Calculated properties

- vacuum-separated Hf0.5Zr0.5O2 (101) slab containing 6 cation planes and constructed from the tetragonal structure (space group P42/nmc), indexed on a 3.6 × 3.6 × 5.2 Å cell, Hf and Zr in alternate planes, bare, doped with 1 Ta for Hf and 1 N for O per 45 Å² cell, dopants in the second cation layer: r2SCAN on r2SCAN+rVV10 geometries (remark: the same calculation in r2SCAN+rVV10 missed its lab check; the doped film is only metastable; the doped film is only metastable with the dopants in the middle) energy of segregation from the centre of the film (negative if favourable) -0.393 eV per Ta
- BAs (F-43m) with Si on 3.12% of the As sites (1.1×10²¹ cm⁻³), periodic array of neutral dopants, at the undoped r2SCAN lattice, no spin-orbit coupling: LAK on r2SCAN geometries (remark: not checked against measurements) rigid-band Fermi energy measured downward from the valence band edge of the dopant-free host at matched hole density 0.386 eV, DOS at the Fermi level in the rigid-band approximation (undoped host, same hole density) 4.8e+21 per eV per cm³
- Ag at the coincidence interface of Rh(111) with Al-terminated α-Al2O3(0001), one solute atom per 0.75 nm², matched at 3:1 surface cells, rotated by 30°, Al2O3 strained by -2.2% and -2.2%: RPBE (remark: not checked against measurements; an idealized interface, with no sites tried inside the Al2O3; the cell's two interfaces act on each other across the thin layer) ΔE_seg for the most stable segregation site, bulk Rh substitutional reference (negative = attractive) -0.39 eV
- cleavage of SiH3CH3* into SiH2CH3* + H* on a CoSi2(111) slab terminated by Si and pre-covered by 6.3 CH2CHCH2 per nm², 1.12 nm² cell: RPBE//rev-vdW-DF2 (remark: the surface itself rearranges; the search may have missed a lower arrangement of the layer; no saddle was found on the path) top of the proposed energy profile, with the gas-phase reactant as the zero of energy 2.82 eV
- β-Si3N4 (0001) surface with NH2 and NH densities of 6.0 and 6.0 nm⁻², respectively, reaction CoCp(CO)2 → Co(C5H5)(CO)* + CO (neutral ligand's displacement), 1.50 nm² cell: HSE06-D3(BJ)//r2SCAN+rVV10 (remark: not checked against measurements) ΔE_ads before reaction (negative if bound) -0.58 eV, ΔE_rxn from the separated reactants to the separated products 0.64 eV, reaction energy to the adsorbed product state, referenced to the separated reactants, before desorption 0.41 eV, desorption energy of the volatile product 0.23 eV
- IrSi (Pnma), Br in an interstitial position, another low site, Br takes a site of Si and pushes that atom out, Br next to 6 Ir and 2 Si, host Si displaced off the lattice sites, 0.14 Å from the nearest ideal Si site: DFT (r2SCAN) smallest ħω of the three localized Br modes in a rigid host lattice 19 meV, Br vibrational energy ħω (middle of three modes, frozen host lattice) 20 meV, ħω_max of the three Br modes (fixed host) 23 meV
- Al3Ni2 (P-3m1), Ru diffusion by exchange with a vacancy, on Al's site, paired with a vacancy of Al, rich limits set by the pure elements or spontaneous vacancies, ignoring other compounds: PBEsol on r2SCAN geometries (remark: the same calculation in r2SCAN missed its lab check; diffusion in real samples may be far faster) diffusion activation energy at the equilibrium vacancy concentration under Ni-rich conditions 3.10 eV, diffusion activation energy at the equilibrium vacancy concentration under Al-rich conditions 4.14 eV
- a-Ga-Zn-O (cation ratio Ga:Zn = 1:1), O vacancy holding one H (charge 0; as H on metal; the missing O was bonded to 1 Ga and 3 Zn; nearest metals Zn at 1.8 Å, Zn at 1.9 Å, Ga at 1.9 Å, Ga at 2.9 Å and Zn at 3.0 Å): DFT (r2SCAN) (remark: not checked against measurements; a learned potential made the glass; it may ionize in a larger cell; this form is never the stable one in HSE06) square root of the second central moment of the full EPR spectrum due to In, Ga and H hyperfine interactions 147.2 mT, residual In, Ga and H hyperfine-induced ESR width without the dominant nucleus (SD of the full spectrum about its centre) 10.3 mT, spin participation ratio (as a fraction of a cell of about 160 atoms) 0.029
- zinc-blende GaAs (F-43m), Si on As's site next to interstitial Li, charge 0, C3v symmetry, local vibrational mode: the 3rd highest of 4, shared by the defect's Si and Li, 2-fold degenerate: HSE06 at r2SCAN's lattice harmonic vibrational frequency (64-site supercell, single k-point) 352 cm^-1
- a-InGaZnO (In:Ga:Zn = 2:1:2), O atom (bonded to 2 In and 1 Ga; 3.32 Å from the defect) at an O vacancy holding one H (charge +1; as H on metal; the missing O was bonded to 2 Ga and 1 Zn; nearest metals Ga at 1.7 Å, Zn at 2.1 Å, Ga at 2.8 Å, Zn at 2.9 Å and In at 3.4 Å): HSE06 on r2SCAN geometries (remark: such values missed their lab check; a learned potential made the glass; includes a lasting rearrangement of the glass) nuclear quadrupole coupling constant C_Q of ¹⁷O 6.87 MHz
- H–Ge(100)(2×1) with one Ge–H bond per dimer atom, N atom (in C4H12NSi; bonded to 2 C and Si) of the adsorbed product of the step Ge-H* + SiH2(NEt2)2 → Ge-SiH2(NEt2)* + HNEt2, coverage 0.78 per nm²: r2SCAN ΔSCF on r2SCAN+rVV10 geometries (remark: its lab check passed, but had no case like this; the product may have lower forms) N 1s BE (vs. E_vac of the adsorbate-free surface, one-point calibration to experiment) 402.83 eV
- polar orthorhombic Hf0.5Zr0.5O2(111) thin film (space group Pca2_1) with platinum (111) top and bottom electrodes shorted together, 6 cation planes thick, ordered alloy, fcc Pt strained to fit the film, abrupt single-domain model, polarization counted from cubic fluorite, with 1/2 O removed and 1/2 N added for each outermost cation at its top interface, polarized toward the top interface, at the interface that the polarization points away from: r2SCAN+rVV10 (remark: not checked against measurements; an electrode reconstructed) interfacial Zr–Pt contact density (Zr in the film, Pt in the electrode) 11.0 per nm², minimum d(Zr–Pt) across the interface (film Zr, electrode Pt) 3.09 Å, average contact length d_avg from zirconium in the film to platinum in the electrode 3.40 Å
- near-interfacial N-DB (backed by 2 Si, F added) in the Si2N2O/Si(001) stack, 4.6 Å into the amorphous Si2N2O from interface 1: HISS (remark: one site in one model; shallow levels aren't counted; a lower structure may be missing) stable charge q for E_V ≤ E_F ≤ E_C of Si 0.00 e
- Se-doped InN (P63mc, 2.78% of N sites substituted, 8.9×10²⁰ cm⁻³), periodic array of neutral dopants, at the undoped r2SCAN lattice: DFT (r2SCAN) (remark: not checked against measurements) spin-orbit correction to the Fermi energy measured from the conduction band minimum of the undoped host with rigid bands at the same electron density -0.002 eV
- Hf0.75Zr0.25O2:Sc (Pca2₁, 12.5% cation-site substitution, 3.12% of O sites vacant for charge balance), stress-free, one quasi-random Hf21Zr7Sc4O62 cell, uniform polarization reversal through the tetragonal structure: r2SCAN+rVV10 (remark: this method missed its lab check; real films switch at far lower fields) homogeneous-switching coercive field from the path's steepest slope, forward 6.4 MV/cm, intrinsic coercive field for backward switching, from the steepest slope of the energy path 5.8 MV/cm
- Si4O5N2 glass, reaction Si-N + HCl → Si-Cl + H-N of one molecule with one Si-N bond, at one 1.75 Å bond picked for a low transition state, with the attacked Si bonded to 2 O and 2 N, and the leaving N to 3 Si at angles of 115° and 129° to the bond: r2SCAN+rVV10 (remark: not checked against measurements; a learned potential made the glass) ΔE(free molecule + empty glass → pre-reaction complex) -0.48 eV
- a-InGaZnO (In:Ga:Zn = 5:1:6), O atom (bonded to 2 In, 1 Ga and 1 Zn; 3.11 Å from the defect) at an O vacancy holding one H (charge -1; as H on metal; the missing O was bonded to 4 In; nearest metals In at 1.5 Å, In at 2.1 Å, In at 2.2 Å, In at 2.5 Å and Zn at 3.7 Å): DFT (r2SCAN) (remark: such values missed their lab check; a learned potential made the glass; it may ionize in a larger cell; metals trap two of the electrons, and in HSE06 such forms are almost never as stable as charge +1) nuclear quadrupole coupling constant C_Q of ¹⁷O 2.50 MHz, η (EFG) 0.57
- Zn2SnO4 (P4122) with 12.5% Ta substitution for Sn (1.5×10²¹ cm⁻³), periodic array of neutral dopants, at the undoped r2SCAN lattice, no spin-orbit coupling: LAK on r2SCAN geometries (remark: not checked against measurements) v_doped/v_undoped (band velocity at the Fermi surface, supercell folding corrected) 0.91, spectral weight retained by the unfolded band at E_F 89 %, contribution of tantalum orbitals to the band on the Fermi surface (FS) 4.9 %, fraction of the band on the replaced host atom prior to doping, at the Fermi surface 2.8 %
- α-cristobalite SiO2(101) with 4.9 F per nm², ligand transfer F* + SiHCl(CH3)2 → H* + SiFCl(CH3)2, which hands H to a top Si atom (originally bonded to 3 O and 1 F), 1.63 nm² cell: RPBE//r2SCAN+rVV10 (remark: r2SCAN+rVV10 missed its lab check on barriers) activation barrier relative to the adsorbed state 1.79 eV, TS energy relative to separated reactants 1.98 eV, E_a,rev (from the adsorbed products) 1.86 eV, overall activation barrier including product desorption (maximum energy increase from any state to a subsequent one) 1.98 eV
- Ta(NtBu)(NEt2)3 adsorbed on hydroxylated wurtzite ZnO(0001), with 5.6 bridging OH per nm², coverage 0.69 per nm², intact: HSE06-D3//r2SCAN+rVV10 (remark: not checked against measurements; partly dissociated, with a bond stretched by over 18%; the slab has an unscreened polarization field; a bond of the surface opens) electronic adsorption energy ΔE_ads, exothermic negative -2.34 eV
- gas-phase reaction HfI4 + HBr → HfBrI3 + HI: ωB97M-V//ωB97X-D3(BJ) (remark: this method missed its lab check on activation energies) activation enthalpy at 298 K relative to the separated reactants on the singlet surface 28.5 kJ mol⁻¹
- gas-phase formation of Cu(C2H5) and Al(C2H5)2I from CuI and Al(C2H5)3 via ligand exchange: PW6B95-D3(BJ)//ωB97X-D3(BJ) (remark: not checked against measurements) ΔH of reaction at 298 K 17.7 kJ mol⁻¹
- F on O's site in amorphous InGaZnO4, at an O site originally bonded to Ga at 1.93 Å, Zn at 1.95 Å, Ga at 1.97 Å: DFT (r2SCAN) (remark: a learned potential made the glass; not checked against measurements; one site in one model) Fermi level, counted upwards from the conduction band minimum, at which the ion takes two electrons and parts into a neutral O vacancy and a distant ion (charge +1) 1.00 eV
- a-In-Zn-O (cation ratio In:Zn = 1:1), In atom (bonded to 6 O; 3.75 Å from the defect) at an O vacancy holding two H (charge 0; as two H on metals; the missing O was bonded to 2 In and 2 Zn; nearest metals Zn at 2.0 Å, In at 2.1 Å, Zn at 2.5 Å, In at 2.7 Å and In at 3.4 Å): LAK on r2SCAN geometries (remark: such values missed their lab check, which had only other elements; a learned potential made the glass; the structure isn't a minimum in HSE06) ¹¹⁵In quadrupole coupling C_Q (eQV_zz/h) 144 MHz